Computed values

compound  case  theory  remark  result
substitutional S on a Si site at the tetragonal MoSi2(110)/bcc Ta(110) coincidence interface  one solute atom per 1.06 nm², matched at 3:7 surface cells, rotated by 24.7°, Ta strained by 1.4% and -3.1%  DFT (r2SCAN)  not checked against measurements; an idealized interface, with no sites tried inside the Ta  energy of the solute at its most stable segregation site minus that on a substitutional site in bulk MoSi2 -1.07 eV
P substituting for Mo at the coincidence interface of tetragonal MoSi2(110) with Ru(0001)  substituting on the most compressed Mo site, one solute atom per 1.24 nm², matched at 7:19 surface cells, rotated by 4.2°, Ru strained by 1.6% and 1.3%  DFT (r2SCAN)  not checked against measurements; an idealized interface, with no sites tried inside the Ru  solute segregation energy, referenced to a substitutional site in bulk MoSi2 (negative values favour segregation) -2.97 eV
substitutional S on an Mo site at the coincidence interface between tetragonal MoSi2(110) and O-terminated α-quartz SiO2(0001)  one solute atom per 1.59 nm², matched at 9:7 surface cells, rotated by 19°, SiO2 strained by 4.4% and 4%  DFT-PBEsol  not checked against measurements; an idealized interface, with no sites tried inside the SiO2; the partner has distorted  energy of the solute at its most stable segregation site minus that on a substitutional site in bulk MoSi2 -6.13 eV